Computed values

Q: What does LDA give for Cd3MgSTe3 (space group R3m)?
A: The electron effective mass m* is 0.10 m0.

Task: estimate the HSEsol result for SnGe8Si3 (space group Pmm2).
Answer: electron effective mass m* 0.27 m0

Task: estimate the LDA result for CsLuS2O8 (space group P-3m1).
Answer: electron effective mass m* 0.69 m0

Q: What does mTASK give for gallium vanadium oxide (Ga3VO7) (space group R3m) (remark: doubtful)?
A: The electron effective mass m* is 5.75 m0.

Q: What does vdW-DF2 give for HgMg3STe3 (space group Amm2)?
A: The electron effective mass m* is 0.08 m0.

Task: estimate the MS1 result for SbSeS (space group Cm).
Answer: electron effective mass m* 0.28 m0

Q: What does HSE06 give for silver indium chloride (AgInCl4) (space group I-4) (remark: doubtful: it relaxed to a cell whose proportions differ from the given one's by over 8%)?
A: The electron effective mass m* is 0.58 m0.

Task: estimate the HSE06 result for cesium sodium osmium oxide (CsNaOsO4) (space group I-4).
Answer: electron effective mass m* 4.59 m0

Q: What does HSE06 give for YScLu4Ta2O14 (space group C2/m)?
A: The electron effective mass m* is 1.07 m0.

Q: What does PBEsol+U give for beryllium silver titanium selenide (BeAg2TiSe4) (space group I-42m)?
A: The electron effective mass m* is 2.99 m0.

Task: estimate the HSE06 result for Mg2SiGeAs4 (space group I-4) (remark: doubtful).
Answer: electron effective mass m* 0.56 m0

Q: What does mBJ give for yttrium scandium indium nitride (Y2ScInN4) (space group Cmmm)?
A: The electron effective mass m* is 0.40 m0.

Task: estimate the rev-vdW-DF2 result for Mo3S3Se2Te (space group Cm) (remark: doubtful).
Answer: electron effective mass m* 0.65 m0

Task: estimate the r²SCAN+rVV10 result for BiRbOTe (space group R3m).
Answer: electron effective mass m* 0.28 m0

Q: What does r²SCAN give for Ba2ZnO2ClBr (space group I4mm)?
A: The electron effective mass m* is 0.39 m0.

Q: What does LDA give for the Li-Ti-Rh-Pb compound LiTiRhPb (space group F-43m)?
A: The electron effective mass m* is 0.98 m0.

Task: estimate the PBEsol+D3 result for Al4P2AsSb (space group I-4) (remark: doubtful).
Answer: electron effective mass m* 0.26 m0

Q: What does r²SCAN give for Ga2Au2Se3Te (space group C2)?
A: The electron effective mass m* is 0.09 m0.

Q: What does BLYP give for gallium orthoarsenate (GaAsO4) (space group I-4)?
A: The electron effective mass m* is 0.65 m0.

Q: What does PBEsol give for HgSnSrO2Cl2 (space group Cm)?
A: The electron effective mass m* is 0.80 m0.

Task: estimate the LDA result for bismuth aluminum fluoride (BiAlF6) (space group R-3).
Answer: electron effective mass m* 0.90 m0

Task: estimate the MGGAC result for bismuth gallium oxide (BiGaO3) (space group Cm).
Answer: electron effective mass m* 0.39 m0

Q: What does rVV10 give for BiLuO2I2 (space group P4mm)?
A: The electron effective mass m* is 0.24 m0.

Task: estimate the PBEsol result for strontium magnesium selenide (SrMg2Se3) (space group Immm).
Answer: electron effective mass m* 0.15 m0

Task: estimate the r²SCAN result for barium cadmium aluminum oxide (Ba2CdAl2O6) (space group C2/m).
Answer: electron effective mass m* 0.37 m0

Q: What does HSE06 give for CdCu2GeSe3Te (space group Cm)?
A: The electron effective mass m* is 0.09 m0.

Q: What does PBEsol give for KSeAsS (space group Cc)?
A: The electron effective mass m* is 0.65 m0.

Q: What does TM give for TaCrSrBaO6 (space group F-43m) (remark: not the ground state)?
A: The electron effective mass m* is 0.57 m0.

Task: estimate the r²SCAN+rVV10 result for SrPbO2 (space group Pmc21).
Answer: electron effective mass m* 0.36 m0

Q: What does TASK give for Mg6S5Se (space group P-3m1)?
A: The electron effective mass m* is 0.38 m0.

Q: What does MS1 give for magnesium titanium oxide (Mg6TiO8) (space group Fm-3m) (remark: doubtful)?
A: The electron effective mass m* is 3.12 m0.

Q: What does PBEsol give for AgCuCdSiSe4 (space group I-4) (remark: doubtful: the gap is so narrow that the bands may be inverted)?
A: The electron effective mass m* is 0.05 m0.